Simulation summary

[LAK on r²SCAN geometries] low-density amorphous InGaZnO4 (5.24 g/cm³), O vacancy holding one H (charge 0; as H on metal; the missing O was bonded to 2 Ga and 1 Zn; nearest metals Zn at 1.8 Å, Ga at 2.0 Å, Ga at 2.8 Å, Ga at 3.7 Å and Ga at 4.0 Å) (remark: not checked against measurements; a learned potential made the glass; this form is never the stable one in HSE06): RMS field spread σB of the whole In, Ga and H EPR hyperfine pattern about its center of gravity = 673.5 mT, standard deviation of the complete electron paramagnetic resonance line shape from hyperfine coupling to all indium, gallium and hydrogen nuclei but the single largest contributor = 12.0 mT, spin-density participation ratio normalised to a cell of about 170 atoms = 0.024